YAl4N5 (space group C2/m) / revTPSS (remark: doubtful: it includes the strain energy of another functional's geometry) / formation energy: -1.26 eV/atom
Sb4SSe2Te3 (space group Cm) / PBE+D3(BJ) / formation energy: -0.22 eV/atom
Sn2GeSi5 (space group Pm) / DFT (LDA) / formation energy: 0.09 eV/atom
Zr2CoFeIn (space group Cmmm) / PET-OMat-S (machine-learned potential) / formation energy: -0.28 eV/atom
BaCa3F4Cl4 (space group I4mm) / WC / formation energy: -3.35 eV/atom
Y2ScInN4 (space group R-3m) / DFT (PBE) (remark: doubtful: it includes the strain energy of another functional's geometry) / formation energy: -1.23 eV/atom
Co6Fe4NiPt (space group Fmm2) / SevenNet-l3i5 (machine-learned potential) / formation energy: -0.09 eV/atom
CsCl-type LiAg (space group Pm-3m) / SevenNet-0 (machine-learned potential) / formation energy: -0.22 eV/atom